With HSE06 on r2SCAN geometries, we obtain for an H atom (of a hydroxyl; nearest O at 1.002 and 1.59 Å; its O has Ga at 1.88 Å (which has 4 O), In at 2.14 Å (5 O)) at interstitial H (charge -1; as a hydroxyl; nearest metals Ga at 2.4 Å, Zn at 2.7 Å, In at 2.7 Å, In at 2.9 Å and Ga at 2.9 Å) in low-density amorphous InGaZnO4 (4.75 g/cm³) (remark: such values missed their lab check, which had only other elements; a learned potential made the glass; it may ionize in a larger cell; metals trap two of the electrons, and in HSE06 such forms are almost never as stable as charge +1) a ²H C_Q of 0.184 MHz and an asymmetry parameter of the nuclear quadrupole interaction of 0.13.